## BaCrN2 (Cmce), (010) surface
r²SCAN results
E<sub>vac</sub> − E<sub>F</sub>: 2.0 eV

## In2Ga4O9 (P-1), (010) surface
r2SCAN+rVV10 results
semilocal ionization energy: 6.90 eV
depth of the conduction band minimum below the vacuum level in semilocal DFT: 4.40 eV